{"formula": "Al₁₃AsP₁₀Se₃", "sg": "P3", "case": "silicon substitutional on phosphorus (Si_P)", "xc": "r²SCAN+rVV10, against HSE06's band edges", "dopant acceptor level above the VBM [eV]": 0.69, "ionisation energy of the defect's deepest level with respect to the closer band edge [eV]": 0.69}
{"formula": "La₂Zr₂O₅SeS", "sg": "Cmcm", "case": "nitrogen substitutional on oxygen (N_O)", "xc": "r²SCAN, against HSE06's band edges", "dopant acceptor level above the VBM [eV]": 0.35, "ionisation energy of the defect's deepest level with respect to the closer band edge [eV]": 0.35}
{"formula": "Ca₃SbBO₃", "sg": "P6₃/mmc", "case": "nitrogen substitutional on oxygen (N_O)", "xc": "r²SCAN, against HSE06's band edges", "dopant acceptor level above the VBM [eV]": 0.54, "ionisation energy of the defect's deepest level with respect to the closer band edge [eV]": 0.54}